Simulation summary

Calculations on ordered AlP0.5Sb0.5 in Pmc21 (biaxially strained by -0.5% in the (001) plane) with r²SCAN yield a longest Al bond length in the first coordination shell of 2.659 Å and a lattice strain perpendicular to the (001) planes of 0.225 %.

Calculations on ω-titanium (-1.2% uniaxial strain parallel to [1-100]) with GGA-PBEsol (remark: without LO-TO splitting) yield a highest phonon wavenumber at q = 0 (without LO–TO splitting) of 225 cm^-1.